Calculated properties

At the r2SCAN+rVV10 level, the reaction O-H* + Hf(NEtMe)4 → O-Hf(NEtMe)3* + HNEtMe (Hf(NEtMe)4 = tetrakis(ethylmethylamido)hafnium) on hydroxylated monoclinic HfO2(-111), with 2.3 terminal OH and 2.3 bridging OH per nm² (1.31 nm² cell) shows a QTAIM charge of the reacting H atom at the transition state of 0.57 e, a QTAIM charge of the reacting Hf atom at the transition state of 2.57 e and a QTAIM charge of the reacting N atom at the transition state of -1.21 e.
At the r2SCAN+rVV10 level, the reaction Mn(EtCp)2 → Mn(EtCp)* + EtCp* (Mn(EtCp)2 = bis(ethylcyclopentadienyl)manganese) on clean (100) surface of TiN (in-plane cell area 1.16 nm²) (remark: this method missed its lab check on barriers; a higher saddle may lie on the way; a lower path may exist; a structure isn't fully relaxed; crowded by its periodic images; the gas's spin state is unsure) shows a transition-state energy relative to the separated reactants of -1.79 eV.